[GGA-PBEsol] NaMg2AlS4 (space group I-42m), +2.4% biaxial strain in the (100) plane, other dimensions held: static relative permittivity = 7.2
[rVV10] NiSe6Br2 (space group P-1), on the lattice of PdSe6Br2: frequency of the lowest Γ-point optical mode (negative values denote imaginary frequencies) = 49.04 cm^-1
[Stillinger-Weber (force field)] Cd3Zn4Se7 (space group R3) (remark: without LO-TO splitting): top zone-centre optical mode = 322 cm^-1
[rVV10] TlCdFBr2 (space group P21/m), +0.5% biaxial strain in the (001) plane (remark: without LO-TO splitting): top zone-centre optical mode = 318 cm^-1
[HSE06 hybrid DFT] In2PtAg (space group P4/mmm) (remark: doubtful): ⟨v_F⟩ = 10.60 10⁵ m/s
[OFR2] La4Rh4PbSi3 (space group I4mm), on the lattice of Y4Rh4PbSi3: mean density of states in a window of roughly ±0.4 eV centred on E_F = 0.836 states/eV per atom
[mBEEF] CaZnGa2Si (space group Imm2) (remark: doubtful: it includes the strain energy of another functional's geometry): formation energy from the elements = -0.30 eV atom⁻¹
[r2SCAN meta-GGA] W3Si4 (space group I4/mmm), +1.12% shear strain between [110] and [001]: average nearest-neighbour interatomic distance = 2.569 Å, shortest Si nearest-neighbour distance = 2.553 Å, longest Si bond length in the first coordination shell = 3.182 Å
[r2SCAN meta-GGA] Cs4BeAs2 (space group R-3m): directionally averaged hole effective mass (harmonic mean) = 1.294 m₀
[GGA-PBEsol] Ta2CrRu (space group P4/mmm): atomic volume = 14.9 Å^3/atom
[GGA-PBEsol] ZnMg3S3Se (space group R3m) (remark: without LO-TO splitting): top zone-centre optical mode = 389 cm^-1
[DFT-LDA] RbO2Cl (space group Cmcm), +1.8% shear strain between [001] and [100]: calculated minimum direct energy gap = 2.607 eV
[PET-MAD-S 1.6 (machine-learned potential)] SrAg2SiS3Se (space group P1): G_H = 17.35 GPa, polycrystalline Young's modulus (Hill) = 46.04 GPa, isotropic Poisson ratio (VRH) = 0.327, speed of sound (longitudinal, polycrystalline) = 3.815 km s⁻¹, transverse acoustic velocity v_T in polycrystalline form = 1.936 km s⁻¹, elastic-constant Debye temperature T_D = 228.1 K
[r2SCAN meta-GGA] HfPtPdCu (space group I-4m2), +2.4% biaxial strain in the (001) plane: frequency of the lowest Γ-point optical mode (negative values denote imaginary frequencies) = 118.4 cm^-1
[GGA-PBEsol] InGaO3 (space group R3c), -0.75% biaxial strain in the (0001) plane: total energy per atom referenced to zero strain = 1.540 meV/atom, mean biaxial stress (tension positive) = -3.000 GPa
[HSE12s] FrAgHgS2 (space group I-4m2): calculated minimum direct energy gap = 1.268 eV
[GGA-PBEsol] Ba4PtP (space group P2/m): atomic volume = 45.6 Å^3/atom
[PET-OMAD-S (machine-learned potential)] Pt3B (space group P6322): formation energy from the elements = -0.15 eV atom⁻¹
[r2SCAN meta-GGA] Bi2InS4Cl (space group C2/m): formation energy from the elements = -0.70 eV atom⁻¹
[GGA-PBEsol] LiIn2NbO6 (space group R3): formation energy from the elements = -2.05 eV atom⁻¹
[GGA-PBEsol] MgZnO2 (space group Pmn21) (remark: without LO-TO splitting): top zone-centre optical mode = 581 cm^-1
[vdW-DF-cx] PtFe2Pd (space group P4/mmm): net magnetization = 1.65 μ_B/atom
[HSE06 hybrid DFT] ZrVAl2 (space group P4/mmm): bulk elastic modulus = 128 GPa
[HSE06 hybrid DFT] Pb3ZnSe4 (space group I-42m): calculated minimum direct energy gap = 1.226 eV, directionally averaged hole effective mass (harmonic mean) = 0.502 m₀
[GGA-PBEsol] cubic diamond (carbon), +1.5% biaxial strain in the (110) plane: static relative permittivity = 5.9 [measured: unstrained C (diamond, Fd-3m): static permittivity 5.5]
[PET-OMat-S (machine-learned potential)] Sc2SbTe (space group P4/mmm): frequency of the lowest Γ-point optical mode (negative values denote imaginary frequencies) = 44.41 cm^-1
[rev-vdW-DF2] Cu2ZnSiS2Se2 (space group Fmm2) (remark: doubtful: it includes the strain energy of another functional's geometry): formation energy from the elements = -0.50 eV atom⁻¹
[r2SCAN meta-GGA] BaVO2 (space group R-3m) (remark: not the ground state): net magnetization = 0.71 μ_B/atom
[PBEsol+DMFT] dimanganese arsenide (space group P4/nmm): maximum long-time d-shell magnetic moment in the paramagnetic phase = 2.890 μB, max. d-shell μ_inst = 3.214 μB
[GGA-PBEsol] NaO (space group P-6m2): static relative permittivity = 7.2
[optB88-vdW] Pd2CuAl3 (space group P4/mmm): formation energy from the elements = -0.64 eV atom⁻¹
[GGA-PBEsol] gallium niobate (space group Cmcm) (remark: doubtful): m_e* = 0.78 m₀